Computed values

clean Mo(110) surface after uptake of 7.2 Cl atoms/nm², reaction HCl(g) → Cl(surface) + 1/2 H2(g), 0.84 nm² surface cell
functional: RPBE//r2SCAN+rVV10
remark: r2SCAN+rVV10 missed its lab check
mean reaction energy (from zero up to this coverage): -1.47 eV

the reaction RuF3* → RuF2* + F* on Ru(0001)
functional: RPBE//rev-vdW-DF2
activation barrier from the adsorbed reactant: 0.34 eV

Y in place of Hf paired with a vacancy of O at the 180° domain wall on (100) in polar orthorhombic (Pca21) HfO2, with the tetragonal pattern kept and the polar layers in register, charge +1, defect at (0, 0, 0) and (0.25, -0.25, -0.25) of the non-polar parent's cell, 3-fold O site, one defect per 51 Å² of wall
functional: r2SCAN+rVV10
remark: not checked against measurements; uncorrected for its images' field, which can attract the wall
size of its energy difference between the two domains: 0.268 eV

amorphous InGaZnO4, O atom (bonded to 1 In, 1 Ga and 1 Zn; 2.67 Å from the defect) at an O vacancy (charge +2; the missing O was bonded to 1 Ga and 2 Zn; nearest metals Zn at 2.2 Å, Ga at 2.5 Å, Zn at 2.8 Å, Ga at 3.1 Å and Ga at 3.5 Å)
functional: LAK on r2SCAN geometries
remark: such values missed their lab check; a learned potential made the glass
quadrupole coupling C_Q of ¹⁷O: 4.62 MHz

reaction InCl₃(OH₂)(g) + e⁻ → InCl₃⁻(g) + H₂O⁺(g) + e⁻
functional: PBE0-D3(BJ)//ωB97X-D3(BJ)
remark: not checked against measurements
thermochemical threshold energy at 0 K: 10.72 eV

wurtzite AlN (P63mc), Ti on Al's site next to interstitial H, in its lowest form at each charge
functional: DD-r2SCAN
remark: not checked against measurements
relaxation volume (charge -1, Fermi level at the valence band top): 8.6 Å³
relaxation volume (charge -1, Fermi level at the conduction band bottom): 1.6 Å³
slope of the formation energy with tensile biaxial strain in the (001) plane (charge -1, Fermi level at the valence band top): -280 meV/%
slope of the formation energy with tensile strain under uniaxial stress along [100] (charge -1, Fermi level at the valence band top): -100 meV/%

H-passivated Si(001)-(2×1) with −1.5% biaxial in-plane strain, reaction BH3(g) + H* → BH2* + H2(g) (exchange with a surface group; the two bonds swap partners) at a surface Si atom, 2.29 nm² surface cell
functional: r2SCAN+rVV10
remark: not checked against measurements
adsorption energy before reaction (negative if bound): -0.86 eV
reaction energy (from the separated reactants to the separated products): -0.04 eV
reaction energy (from the separated reactants to the adsorbed products, before desorption): -0.06 eV
desorption energy of the gaseous product: 0.02 eV

isolated Mg⁰–Al⁰ atom pair, lowest-energy electronic solution found, vs. two non-interacting atoms
functional: scalar-relativistic CCSD(T)
remark: not checked against measurements
interaction energy (2.4 Å apart): 0.098 eV
interaction energy (2.6 Å apart): -0.205 eV

gaseous SnHMe2, name: hydridodimethyltin
functional: binary-encounter-Bethe (BEB) theory on Hartree-Fock orbitals with an ωB97M-V threshold
remark: not checked against measurements
total electron-impact ionization cross section at 8 eV: 0.102 Å²
total electron-impact ionization cross section at 10 eV: 0.525 Å²
total electron-impact ionization cross section at 12 eV: 1.16 Å²
total electron-impact ionization cross section at 15 eV: 2.34 Å²
total electron-impact ionization cross section at 20 eV: 4.98 Å²
total electron-impact ionization cross section at 30 eV: 8.32 Å²

Al (Fm-3m, No. 225), free-standing 0.92 nm thick (111) film, at 300 K, for charge transport in the [1-21] direction in a slab of 4 atomic planes
functional: PBEsol on rescaled r2SCAN geometries
remark: not checked against measurements
ballistic conductance per width (Fermi level shifted by -0.2 eV): 15.6 G₀/nm
ballistic conductance per width (Fermi level shifted by -0.1 eV): 16.2 G₀/nm
ballistic conductance per width (Fermi level shifted by +0.1 eV): 16.7 G₀/nm
ballistic conductance per width (Fermi level shifted by +0.2 eV): 17.1 G₀/nm

gaseous CF3OCH3, name: methyl trifluoromethyl ether
functional: B2GP-PLYP-D3(BJ)//ωB97X-D3(BJ)
vertical ionization energy: 12.34 eV
adiabatic ionization energy: 11.47 eV

gas-phase dissociation Hdmpd → (CH3)2CCHC(CH2)2 + H, parent molecule: 2,4-dimethyl-1,3-pentadiene
functional: CCSD(T)//ωB97X-D3(BJ)
remark: not checked against measurements
bond dissociation energy at 0 K: 3.78 eV